Calculations on ScHf2Co4Si4 (Immm, No. 71) with r²SCAN yield an occupation n_3p per Si atom of 3.1 and an occupied Si 3p band center relative to the Fermi level of -3.66 eV.